Calculated properties

Within r²SCAN ΔSCF on r²SCAN+rVV10 geometries, a C atom (in a molecule with no bond to the surface; bonded to H, O and C) of intact adsorbed butanal on α-cristobalite SiO₂(101) slab with single (Q3) silanols at a coverage of 4.9 nm⁻² (coverage = 0.61/nm2) (remark: not checked against measurements; at best metastable, as a reacted form is lower; less sure, as electrons probably drifted into a level that the hole pulls down) is found to have a core-level C 1s binding-energy shift (relative to C bonded to H, O and C in gaseous butanal) of 0.31 eV and a final-state (screening) part of the C 1s shift (relative to C bonded to H, O and C in gaseous butanal) of -0.96 eV.